Calculated properties

tetragonal ordered In0.5Al0.5Pb in No. 123 / PBEsol / elastic Debye temperature 123.7 K